Computed values

Calculations on GeTeO₄ (space group Cmmm, no. 65) with rSCAN yield a conduction-band effective mass of 0.82 m₀.